Calculated properties

A Ga atom (neighbours O at 1.81, 1.82 and 1.84 Å; H at 1.59 Å; nearest metal Ga at 3.04 Å; 1.59 Å from the defect) at an O vacancy holding two H (charge 0; as two H on metals; the missing O was bonded to 3 Ga; nearest metals Ga at 1.7 Å, Ga at 1.9 Å, Ga at 2.0 Å, Ga at 3.2 Å and Zn at 3.2 Å) in amorphous ternary oxide containing gallium and zinc in a mole ratio of 5 to 1 was studied in r²SCAN ΔSCF (remark: not checked against measurements; a learned potential made the glass; includes a lasting rearrangement of the glass), where its ΔE_B(Ga 2p) with respect to the pristine-film Ga average equals 0.19 eV.

A Ga atom (neighbours O at 1.90, 1.98, 1.99, 2.03, 2.05 and 2.11 Å; nearest metal In at 3.04 Å; 2.22 Å from the defect) at interstitial H (charge +1; as a hydroxyl; nearest metals Ga at 2.2 Å, In at 2.6 Å, In at 3.0 Å, Ga at 3.1 Å and In at 3.2 Å) in amorphous ternary oxide containing indium and gallium in a mole ratio of 3 to 1 was studied in r²SCAN ΔSCF (remark: not checked against measurements; a learned potential made the glass; without the cell's charged background, about 0.2 eV higher per unit of positive charge), where its ΔE_B(Ga 2p) with respect to the pristine-film Ga average equals 0.07 eV.

Within r²SCAN ΔSCF, a Ga atom (with a share of the trapped electrons; neighbours O at 1.89, 1.94 and 1.95 Å; nearest metal In at 2.81 Å; 1.81 Å from the defect) at an O vacancy with one H 3.9 Å away (charge -1; as H on metal; the missing O was bonded to 1 In, 2 Ga and 1 Zn; the metals nearest to the vacant site are Ga at 1.8 Å, In at 2.0 Å, In at 2.2 Å, Zn at 2.5 Å and In at 3.2 Å) in amorphous oxide with a metal composition of In:Ga:Zn = 1:2:1 (remark: not checked against measurements; a learned potential made the glass; the structure isn't a minimum in HSE06; metals trap two of the electrons, and in HSE06 such forms are almost never as stable as charge +1; without the cell's charged background, about 0.2 eV higher per unit of positive charge) is found to have a ΔE_B(Ga 2p) with respect to the pristine-film Ga average of -0.81 eV.

A Ga atom (with a share of the trapped electrons; neighbours O at 1.84, 1.89 and 2.00 Å; nearest metal Ga at 2.47 Å; 1.57 Å from the defect) at an O vacancy (charge 0; the missing O was bonded to 2 Ga; nearest metals Ga at 1.6 Å, Ga at 1.7 Å, Ga at 2.6 Å, In at 3.3 Å and In at 3.5 Å) in amorphous ternary oxide containing indium and gallium in a mole ratio of 1 to 2 was studied in HSE06 ΔSCF on r²SCAN geometries (remark: not checked against measurements; a learned potential made the glass), where its ΔE_B(Ga 2p) with respect to the pristine-film Ga average equals -0.28 eV.

Within LAK ΔSCF on r²SCAN geometries, a Ga atom (with a share of the trapped electrons; neighbours O at 1.84, 1.95 and 2.05 Å; nearest metal Zn at 2.45 Å; 1.38 Å from the defect) at an O vacancy (charge 0; the missing O was bonded to 1 Ga and 3 Zn; nearest metals Zn at 1.2 Å, Ga at 1.4 Å, Zn at 3.0 Å, Zn at 3.2 Å and Ga at 3.2 Å) in amorphous In-Ga-Zn oxide (In:Ga:Zn = 1:3:2) (remark: not checked against measurements; a learned potential made the glass; includes a lasting rearrangement of the glass) is found to have a ΔE_B(Ga 2p) with respect to the pristine-film Ga average of -0.69 eV.

A Ga atom (with a share of the trapped electrons; neighbours O at 1.89, 1.90 and 1.91 Å; nearest metal In at 2.66 Å; 1.63 Å from the defect) at an O vacancy holding one H (charge -1; as H on metal; the missing O was bonded to 1 In, 1 Ga and 2 Zn; nearest metals In at 1.6 Å, Ga at 1.6 Å, Zn at 2.5 Å, Ga at 2.9 Å and Zn at 2.9 Å) in amorphous oxide with a metal composition of In:Ga:Zn = 1:1:2 was studied in LAK ΔSCF on r²SCAN geometries (remark: not checked against measurements; a learned potential made the glass; metals trap two of the electrons, and in HSE06 such forms are almost never as stable as charge +1; without the cell's charged background, about 0.2 eV higher per unit of positive charge), where its ΔE_B(Ga 2p) with respect to the pristine-film Ga average equals -0.62 eV.

Within r²SCAN ΔSCF, a Ga atom (neighbours O at 1.81, 1.87 and 1.88 Å; H at 1.62 Å; nearest metal Ga at 3.09 Å; 1.62 Å from the defect) at an O vacancy holding two H (charge +2; as one H on metal and a hydroxyl; the missing O was bonded to 1 In and 2 Ga; nearest metals Ga at 1.8 Å, Ga at 1.9 Å, In at 2.5 Å, Ga at 3.2 Å and Ga at 3.6 Å) in amorphous ternary oxide containing indium and gallium in a mole ratio of 1 to 5 (remark: not checked against measurements; a learned potential made the glass; without the cell's charged background, about 0.2 eV higher per unit of positive charge) is found to have a ΔE_B(Ga 2p) with respect to the pristine-film Ga average of 0.56 eV.

A Ga atom (with a share of the trapped electrons; neighbours O at 1.85, 1.96 and 2.06 Å; nearest metal Ga at 2.49 Å; 1.22 Å from the defect) at an O vacancy (charge 0; the missing O was bonded to 2 Ga and 2 Zn; nearest metals Ga at 1.2 Å, Ga at 1.6 Å, Zn at 2.4 Å, Zn at 2.4 Å and Zn at 3.4 Å) in amorphous Ga-Zn oxide (Ga:Zn = 1:1) was studied in r²SCAN ΔSCF (remark: not checked against measurements; a learned potential made the glass), where its ΔE_B(Ga 2p) with respect to the pristine-film Ga average equals -0.02 eV.

Within HSE06 ΔSCF, a Ga atom (bonded to 1 O at 1.91 Å and 3 N at 1.92 to 1.96 Å; bonded to the added O; 1.6 Å into the GaN from the interface at the N face (000-1) of GaN) at an N dangling bond (backed by three Ga) with O in place of the N (charge 0; 1.2 Å into the GaN from the interface at the N face (000-1) of GaN) in a stack of Al2SiO5 on GaN(0001) (remark: atoms' shifts narrowly missed their lab check; one small model of the interface) is found to have a Ga 2p BE shift (reference: mean line position inside defect-free GaN) of 0.35 eV.

A Ga atom (bonded to 1 O at 1.83 Å and 2 As at 2.45 to 2.47 Å; 3.2 Å from the defect's centre; 0.6 Å into the In0.5Ga0.5As from the interface) at an O vacancy (charge 0; 0.8 Å into the amorphous Al2O3 from the interface) in a stack of Al2O3-covered, cation-terminated In0.5Ga0.5As(001) was studied in PBEsol ΔSCF on HSE06 geometries (remark: atoms' shifts narrowly missed their lab check; one small model of the interface; the alloy is an ordered stand-in; atoms move off their sites), where its Ga 2p BE shift (reference: mean line position inside defect-free In0.5Ga0.5As) equals 0.62 eV, its initial-state (IS) core-level shift ΔE_IS of Ga 2p, with the mean binding energy inside the defect-free In0.5Ga0.5As taken as zero equals 0.34 eV and its final-state contribution to the Ga 2p binding-energy shift relative to the mean line inside defect-free In0.5Ga0.5As equals 0.28 eV.

Within HSE06 ΔSCF, a Ga atom (bonded to 1 H at 1.58 Å and 3 O at 1.88 to 1.93 Å; bonded to the added H; 0.2 Å into the β-Ga2O3 from the interface) at interstitial H (charge -1; 1.1 Å into the amorphous Al2O3 from the interface) in a stack of Al2O3 (amorphous) on Ga2O3(-201) (β phase) (remark: atoms' shifts narrowly missed their lab check; one small model of the interface; the glass has partly ordered) is found to have a change in the same atom's Ga 2p binding energy on introducing the defect of -1.29 eV.

Within r²SCAN ΔSCF, a Ga atom (with a share of the trapped electrons; neighbours O at 1.89, 1.91 and 2.00 Å; nearest metal Ga at 2.54 Å; 1.4 Å from the defect) at an O vacancy (charge 0; the missing O was bonded to 3 Ga; nearest metals Ga at 1.4 Å, Ga at 1.7 Å, Ga at 2.3 Å, Ga at 3.0 Å and Ga at 3.6 Å) in Ga2O3 in the amorphous state (remark: not checked against measurements; a learned potential made the glass) is found to have a ΔE_B(Ga 2p) with respect to the pristine-film Ga average of -0.52 eV.